Computed values

Formula & Case & Theory & Remark & Shortest Y bond length in the preferred domain [Å] & Bader partial charge of the yttrium atom in its preferred domain [e] \\
\hline
Y in place of Hf paired with a vacancy of O at the 180° domain wall on (100) in polar orthorhombic (Pca21) HfO2 & with the tetragonal pattern reversed and the polar layers in register, charge +1, defect at (0, 0, 0) and (-0.25, -0.25, -0.25) of the non-polar parent's cell, 3-fold O site, one defect per 51 Å² of wall & r²SCAN+rVV10 & the defect changes its form as the wall passes & 2.23 & 2.26 \\